First-principles data

| formula | space group | system | theory | z_max − z_min of the atomic positions [Å] | average spacing between adjacent layers [Å] |
|---|---|---|---|---|---|
| rhombohedral ThOHCl | R-3m | atomically thin sheet, 3 layers thick | r2SCAN+D3(BJ) | 27.35 | 10.07 |